{"compound": "Ce₂ZnNiN", "space_group": "P4/mmm", "method": "r2SCAN meta-GGA", "mean density of states in a window of roughly ±0.2 eV centred on EF [states/eV per atom]": 1.826, "polycrystalline shear modulus in the Voigt-Reuss-Hill approximation [GPa]": 45.49, "modulus of elasticity (Hill average) [GPa]": 118.5, "C11 [GPa]": 184.3, "C12 [GPa]": 46.82, "C13 [GPa]": 69.80}
{"compound": "V₂Fe₃Al", "space_group": "P4/mmm", "method": "DFT-LDA", "mean density of states in a window of roughly ±0.2 eV centred on EF [states/eV per atom]": 0.965, "spin polarisation in the vicinity of the Fermi level [%]": 42.20, "largest atomic spin magnetic moment [μB]": 0.622}
{"compound": "CaLaCu₂Pb₂", "space_group": "P3̄m1", "method": "HISS", "mean density of states in a window of roughly ±0.2 eV centred on EF [states/eV per atom]": 0.347}
{"compound": "PdPtNi₄B₂", "space_group": "Amm2", "system": "(001) in-plane biaxial strain of +1.6%", "method": "r2SCAN meta-GGA", "mean density of states in a window of roughly ±0.2 eV centred on EF [states/eV per atom]": 0.642, "elastic strain energy [meV per atom]": 4.699, "mean in-plane stress σ∥ (positive = tensile) [GPa]": 4.527}
{"compound": "NbMnPd₆", "space_group": "P4/mmm", "system": "at 10 gigapascals", "method": "HSE12", "mean density of states in a window of roughly ±0.2 eV centred on EF [states/eV per atom]": 0.155, "spin polarisation in the vicinity of the Fermi level [%]": 15.24, "polycrystalline shear modulus in the Voigt-Reuss-Hill approximation [GPa]": 102.6, "modulus of elasticity (Hill average) [GPa]": 267.6, "C11 [GPa]": 333.7, "C12 [GPa]": 174.8}
{"compound": "cubic tantalum nitride", "system": "at 7.5 gigapascals", "method": "OFR2", "mean density of states in a window of roughly ±0.2 eV centred on EF [states/eV per atom]": 0.404, "⟨vF⟩ [10⁵ m/s]": 9.993}
{"compound": "Nb2PtCo3", "space_group": "R-3m", "method": "WC", "mean density of states in a window of roughly ±0.2 eV centred on EF [states/eV per atom]": 1.506}
{"compound": "Hf₂Pd₃Au₄", "space_group": "C2/m", "system": "uniaxial ε_[010] = +2.4%, ε⊥ = 0", "method": "DFT (PBEsol)", "mean density of states in a window of roughly ±0.2 eV centred on EF [states/eV per atom]": 0.335, "elastic strain energy [meV per atom]": 7.096, "σ_uniaxial (tensile > 0) [GPa]": 5.517}
{"compound": "Lu₂VNiO₆", "space_group": "R3̄", "method": "DFT (PBEsol)", "remark": "doubtful", "mean density of states in a window of roughly ±0.2 eV centred on EF [states/eV per atom]": 0.414, "spin polarisation in the vicinity of the Fermi level [%]": -99.97, "largest atomic spin magnetic moment [μB]": 1.365}
{"compound": "Sc₂Ni₂Zn", "space_group": "Immm", "system": "(010) in-plane biaxial strain of -0.75%", "method": "r2SCAN meta-GGA", "mean density of states in a window of roughly ±0.2 eV centred on EF [states/eV per atom]": 0.601, "elastic strain energy [meV per atom]": 1.281, "mean in-plane stress σ∥ (positive = tensile) [GPa]": -1.494}
{"compound": "Ba₂Al₂P₂O", "space_group": "I4/mmm", "method": "SCAN", "mean density of states in a window of roughly ±0.2 eV centred on EF [states/eV per atom]": 0.341}
{"compound": "VPt5", "space_group": "P4/mmm", "method": "DFT (PBEsol)", "mean density of states in a window of roughly ±0.2 eV centred on EF [states/eV per atom]": 1.165}